Computed values

| formula | space group | system | theory | result |
|---|---|---|---|---|
| MgCd2Sn2Te5 | R-3m | - | HSE | calculated E_gap 0.00 eV |
| C3H3BrN2O3 | P2_1/m | +0.5% isotropic strain within the (001) plane | r2SCAN+rVV10 | average volume per atom 11.5 Å3/atom |
| C5H5Cl3Ti | P21/m | at 1 GPa | optB88-vdW | calculated lowest direct bandgap 2.460 eV |
| GeMg4O5 | I4/mmm | at p = 10 GPa | GGA-PBEsol | average volume per atom 9.7 Å3/atom |